Computed values

1. amorphous HfO2 network, reaction Hf-O + H2S → Hf-SH + H-O of one molecule with one Hf-O bond, at one 2.01 Å bond picked as typical, with the attacked Hf bonded to 5 O, and the leaving O to 3 Hf at angles of 104° and 137° to the bond: transition-state theory on r²SCAN+rVV10 (remark: not checked against measurements; a learned potential made the glass; other bonds change too; the search is unsure in glasses with a metal; the attacked bond doesn't fully break; no tunnelling or back reaction) log10 of the rate constant in s⁻¹ (once the molecule is beside the bond, 400 °C) 12.3, log10 of the rate per bond in s⁻¹ (in equilibrium with the gas at 1 bar, 400 °C) -32.9, log10 of the rate constant in s⁻¹ (once the molecule is beside the bond, 900 °C) 12.6, log10 of the rate per bond in s⁻¹ (in equilibrium with the gas at 1 bar, 900 °C) -17.2
2. indiffusion of atomic fluorine at the aluminum/ruthenium-terminated RuAl(110) surface, the most weakly bound atom of an adsorbed layer of 5.3 F atoms/nm² (4 per cell), with the others left on the surface, from its most stable site on the surface to that up to 2.15 Å deep: RPBE + harmonic transition-state theory on rescaled rev-vdW-DF2 geometries and vibrations (remark: not checked against measurements) log10 of the rate constant in s⁻¹ (200 °C) -32.7, log10 of the rate constant in s⁻¹ (300 °C) -24.9, log10 of the rate constant in s⁻¹ (400 °C) -19.4
3. outward diffusive transport of H at the mixed Si–Ti termination of TiSi(210), axes b < c < a, 1.0 H atoms/nm², from its most stable site 2.15 to 4.3 Å deep to that up to 2.15 Å deep, no tunneling: BEEF-vdW + harmonic transition-state theory on rescaled rev-vdW-DF2 geometries and vibrations (remark: not checked against measurements) log10 of the rate constant in s⁻¹ (200 °C) 5.8, log10 of the rate constant in s⁻¹ (300 °C) 7.1, log10 of the rate constant in s⁻¹ (400 °C) 8.0
4. amorphous WO3, reaction W-O + H2O → W-OH + H-O of one molecule with one W-O bond, at one 1.83 Å bond picked as typical, with the attacked W bonded to 6 O, and the leaving O to 2 W at an angle of 112° to the bond: transition-state theory on r²SCAN+rVV10 (remark: not checked against measurements; a learned potential made the glass; other bonds change too; its cells are open ones, with large voids; may be several orders of magnitude too high; the search is unsure in glasses with a metal; includes the molecule's move from another atom, where it may react more easily; the attacked bond doesn't fully break; no tunnelling or back reaction) log10 of the rate constant in s⁻¹ (once the molecule is beside the bond, 25 °C) -13.8
5. outward diffusion of N at the Si-terminated C49-TiSi2(021) surface, axes a < c < b, the most weakly bound atom of an adsorbed layer of 4.9 N atoms/nm² (4 per cell), with the others left on the surface, from its most stable site 2.37 to 4.73 Å deep to that up to 2.37 Å deep: rev-vdW-DF2 + harmonic transition-state theory (remark: not checked against measurements; the real surface would probably be partly covered by its own adatoms; a lower minimum on the inner side makes the barrier from there higher) log10 of the rate constant in s⁻¹ (200 °C) -2.2, log10 of the rate constant in s⁻¹ (300 °C) 0.5, log10 of the rate constant in s⁻¹ (400 °C) 2.4
6. outward hopping of H atoms at the stepped (211) facet of Rh, the most weakly bound atom of an adsorbed layer of 9.9 H atoms/nm² (7 per cell), with the others left on the surface, from its most stable site up to 2.15 Å deep to that on the surface, no tunneling: RPBE + harmonic transition-state theory on rescaled rev-vdW-DF2 geometries and vibrations (remark: not checked against measurements; the saddle leads to a state with another adatom moved) log10 of the rate constant in s⁻¹ (200 °C) 10.5, log10 of the rate constant in s⁻¹ (300 °C) 10.9, log10 of the rate constant in s⁻¹ (400 °C) 11.2
7. N out-diffusion at Sc-terminated ScSi(010), axes c < a < b, the most weakly bound atom of an adsorbed layer of 5.2 N atoms/nm² (3 per cell), with the others left on the surface, from its most stable site 2.15 to 4.3 Å deep to that up to 2.15 Å deep: r²SCAN+rVV10 + harmonic transition-state theory on rescaled rev-vdW-DF2 geometries and vibrations (remark: not checked against measurements) log10 of the rate constant in s⁻¹ (200 °C) -0.8, log10 of the rate constant in s⁻¹ (300 °C) 1.6, log10 of the rate constant in s⁻¹ (400 °C) 3.3
8. outward diffusive transport of O at the mixed Ni–Si termination of NiSi(010), axes b < a < c, the most weakly bound atom of an adsorbed layer of 10.4 O atoms/nm² (6 per cell), with the others left on the surface, from its most stable site up to 2.15 Å deep to that on the surface: RPBE + harmonic transition-state theory on rescaled rev-vdW-DF2 geometries and vibrations (remark: not checked against measurements; a whole plane shifted sideways, so it may depend on the slab's size; metastable, as a structure with another adatom moved lies lower) log10 of the rate constant in s⁻¹ (200 °C) 2.3, log10 of the rate constant in s⁻¹ (300 °C) 4.2, log10 of the rate constant in s⁻¹ (400 °C) 5.5
9. inward hopping of F atoms at the stepped (321) facet of Mo, the most weakly bound atom of an adsorbed layer of 10.8 F atoms/nm² (6 per cell), with the others left on the surface, from its most stable site on the surface to that up to 2.15 Å deep: RPBE + harmonic transition-state theory on rescaled rev-vdW-DF2 geometries and vibrations (remark: not checked against measurements; a lower route may have been missed) log10 of the rate constant in s⁻¹ (200 °C) -41.6, log10 of the rate constant in s⁻¹ (300 °C) -32.2, log10 of the rate constant in s⁻¹ (400 °C) -25.5
10. H out-diffusion at Al-terminated NiAl(100), the most weakly bound atom of an adsorbed layer of 10.6 H atoms/nm² (7 per cell), with the others left on the surface, from its most stable site 2.15 to 4.3 Å deep to that up to 2.15 Å deep, no tunneling: BEEF-vdW + harmonic transition-state theory on rescaled rev-vdW-DF2 geometries and vibrations (remark: not checked against measurements) log10 of the rate constant in s⁻¹ (200 °C) 7.6, log10 of the rate constant in s⁻¹ (300 °C) 8.6, log10 of the rate constant in s⁻¹ (400 °C) 9.2
11. inward O diffusion at Pt(111), the most weakly bound atom of an adsorbed layer of 10.6 O atoms/nm² (5 per cell), with the others left on the surface, from its most stable site up to 2.15 Å deep to that 2.15 to 4.3 Å deep: r²SCAN+rVV10 + harmonic transition-state theory on rescaled rev-vdW-DF2 geometries and vibrations (remark: not checked against measurements; the layer reconstructs the surface, and other reconstructions may be lower; the saddle leads to a state with a displaced host atom) log10 of the rate constant in s⁻¹ (200 °C) 2.7, log10 of the rate constant in s⁻¹ (300 °C) 4.5, log10 of the rate constant in s⁻¹ (400 °C) 5.8
12. B diffusion toward the bulk at the Si-terminated ZrSi2(021) surface, axes c < a < b, 1.6 B atoms/nm², from its most stable site up to 2.58 Å deep to that 2.58 to 5.16 Å deep: RPBE + harmonic transition-state theory on rescaled rev-vdW-DF2 geometries and vibrations (remark: not checked against measurements; metastable, as a structure with a displaced host atom lies lower; the saddle leads to a state with a displaced host atom) log10 of the rate constant in s⁻¹ (200 °C) -0.6, log10 of the rate constant in s⁻¹ (300 °C) 1.7, log10 of the rate constant in s⁻¹ (400 °C) 3.3
13. outward diffusion of B at the Al/Co-terminated CoAl(110) surface, 1.5 B atoms/nm², from its most stable site up to 2.15 Å deep to that on the surface: BEEF-vdW + harmonic transition-state theory on rescaled rev-vdW-DF2 geometries and vibrations (remark: not checked against measurements; run without spin, though it may be magnetic; a host atom moved far off its site) log10 of the rate constant in s⁻¹ (200 °C) 1.6, log10 of the rate constant in s⁻¹ (300 °C) 3.6, log10 of the rate constant in s⁻¹ (400 °C) 4.9
14. F diffusion toward the bulk at the Ni-terminated (100) face of δ-phase Ni2Si, axes b < a < c, the most weakly bound atom of an adsorbed layer of 5.7 F atoms/nm² (3 per cell), with the others left on the surface, from its most stable site on the surface to that up to 2.15 Å deep: RPBE + harmonic transition-state theory on rescaled rev-vdW-DF2 geometries and vibrations (remark: not checked against measurements; the saddle leads to a state with another adatom moved) log10 of the rate constant in s⁻¹ (200 °C) -22.9, log10 of the rate constant in s⁻¹ (300 °C) -16.7, log10 of the rate constant in s⁻¹ (400 °C) -12.4
15. amorphous LaAlO3 network, reaction Al-O + NH3 → Al-NH2 + H-O of one molecule with one Al-O bond, at one 1.81 Å bond picked as typical, with the attacked Al bonded to 4 O, and the leaving O to 2 Al and 2 La at angles of 94°, 97° and 158° to the bond: transition-state theory on r²SCAN+rVV10 (remark: not checked against measurements; a learned potential made the glass; other bonds change too; the search is unsure in glasses with a metal; includes the molecule's move from another atom, where it may react more easily; rough, as the saddle's unstable mode wasn't resolved; the attacked bond doesn't fully break; no tunnelling or back reaction) log10 of the rate constant in s⁻¹ (once the molecule is beside the bond, 400 °C) 0.8, log10 of the rate constant in s⁻¹ (once the molecule is beside the bond, 900 °C) 6.1
16. outward diffusion of H at the ferromagnetic Ni(111) surface, the most weakly bound atom of an adsorbed layer of 14.7 H atoms/nm² (7 per cell), with the others left on the surface, from its most stable site 2.15 to 4.3 Å deep to that up to 2.15 Å deep, no tunneling: RPBE + harmonic transition-state theory on rescaled rev-vdW-DF2 geometries and vibrations (remark: not checked against measurements) log10 of the rate constant in s⁻¹ (200 °C) 7.9, log10 of the rate constant in s⁻¹ (300 °C) 8.8, log10 of the rate constant in s⁻¹ (400 °C) 9.4
17. near-surface O out-diffusion in Ru(0001), the most weakly bound atom of an adsorbed layer of 15.7 O atoms/nm² (9 per cell), with the others left on the surface, from its most stable site up to 2.15 Å deep to that on the surface: r²SCAN+rVV10 + harmonic transition-state theory on rescaled rev-vdW-DF2 geometries and vibrations (remark: not checked against measurements) log10 of the rate constant in s⁻¹ (200 °C) -15.2, log10 of the rate constant in s⁻¹ (300 °C) -10.2, log10 of the rate constant in s⁻¹ (400 °C) -6.8
18. amorphous Ta2O5 network, reaction Ta-O + CH3OH → Ta-OCH3 + H-O of one molecule with one Ta-O bond, at one 2.11 Å bond picked as typical, with the attacked Ta bonded to 6 O, and the leaving O to 3 Ta at angles of 104° and 127° to the bond: transition-state theory on r²SCAN+rVV10 (remark: not checked against measurements; a learned potential made the glass; other bonds change too; may be several orders of magnitude too high; the search is unsure in glasses with a metal; the attacked bond doesn't fully break; no tunnelling or back reaction) log10 of the rate constant in s⁻¹ (once the molecule is beside the bond, 25 °C) 2.7
19. borosilicate glass with four B to 15 Si (modelled as Si30B8O72), reaction Si-O + NH3 → Si-NH2 + H-O of one molecule with one Si-O bond, at one 1.61 Å bond picked as typical, with the attacked Si bonded to 4 O, and the leaving O to 2 Si at an angle of 148° to the bond: transition-state theory on r²SCAN+rVV10 (remark: not checked against measurements; the glass is a bond-switching model; may be several orders of magnitude too high; no tunnelling or back reaction) log10 of the rate constant in s⁻¹ (once the molecule is beside the bond, 25 °C) -21.4, log10 of the rate per bond in s⁻¹ (in equilibrium with the gas at 1 bar, 25 °C) -21.4
20. amorphous MgSiO3, reaction Mg-O + H2 → Mg-H + H-O of one molecule with one Mg-O bond, at one 2.01 Å bond picked for a low transition state, with the attacked Mg bonded to 4 O, and the leaving O to 1 Si and 3 Mg at angles of 88°, 91° and 122° to the bond: transition-state theory on r²SCAN+rVV10 (remark: not checked against measurements; a learned potential made the glass; other bonds change too; may be several orders of magnitude too high; the search is unsure in glasses with a metal; rough, as the saddle's unstable mode wasn't resolved; a higher saddle may lie on the way; no tunnelling or back reaction) log10 of the rate constant in s⁻¹ (once the molecule is beside the bond, 25 °C) -1.7
21. amorphous ZnSnO3, reaction Zn-O + H2 → Zn-H + H-O of one molecule with one Zn-O bond, at one 2.07 Å bond picked as typical, with the attacked Zn bonded to 4 O, and the leaving O to 3 Zn and 1 Sn at angles of 80°, 109° and 125° to the bond: transition-state theory on r²SCAN+rVV10 (remark: not checked against measurements; a learned potential made the glass; other bonds change too; the search is unsure in glasses with a metal; reducing the cations instead may be far more favourable; includes the molecule's move from another atom, where it may react more easily; a higher saddle may lie on the way; no tunnelling or back reaction) log10 of the rate constant in s⁻¹ (once the molecule is beside the bond, 400 °C) 4.5, log10 of the rate constant in s⁻¹ (once the molecule is beside the bond, 900 °C) 8.1